{"formula": "amorphous Hf0.8Zr0.2O2 on Si", "xc": "DFT (r2SCAN)", "remark": "a learned potential made the glass; this method failed its lab check", "density of the dielectric [g/cc]": 8.292, "insulator's high-frequency relative permittivity ε∞": 4.254}
{"formula": "HfSi on a Si(110) substrate", "xc": "r2SCAN with HSE06 band edges", "remark": "this method failed its lab check", "barrier height ΦBn [eV]": 0.34, "barrier height ΦBp [eV]": 0.78, "expt.": "HfSi on Si: Schottky barrier for electrons 0.53 eV (n-type)"}
{"formula": "MoSe2(0001)/InGaP2(112) [zincblende (110)] heterojunction", "xc": "r2SCAN+rVV10 with HSE06 band edges", "valence band lineup (film measured from the substrate) [eV]": 0.22, "conduction band lineup (film measured from the substrate) [eV]": -0.16}
{"formula": "film of PdHg(110) on Sb2Se3(100)", "xc": "r2SCAN+rVV10", "closest atomic contact across the interface [Å]": 2.46, "interfacial dipole shift [eV]": 0.05}